DFT results

YSeH (11-20) (P-6m2), 7.6 Å thick layer
functional: LAK
ionization potential: 5.3 eV

In5GaSe4S2 (Cm), sheet, 2 layers
functional: PBE+D3(BJ)
remark: doubtful
ionization potential: 5.8 eV

MoSeTe (P-3m1), sheet, 2 layers
functional: PBE+D3(BJ)
ionization potential: 5.4 eV

Rh2O3(II)-type In2O3 (100), 15.9 Å thick layer
functional: DFT (PBEsol)
ionization potential: 5.9 eV
expt.: In2O3 (Ia-3): ionisation energy = 8.15 eV

KLaTi2O6 (100) (I-42m), 5.5 Å thick layer
functional: r2SCAN+rVV10
ionization potential: 5.3 eV

Li2CaSiO4 (100) (I-42m), 10.1 Å thick layer
functional: DFT-LDA
remark: doubtful: the cell may not be fully relaxed
ionization potential: 7.0 eV

cubic Ag2O (Pn-3m), (111) surface, 10.9 Å film
functional: LAK
ionization potential: 5.2 eV

Si3GeSn2 (Imm2), (100) surface, 8.2 Å film, hydrogen-capped
functional: DFT (PBEsol)
ionization potential: 4.5 eV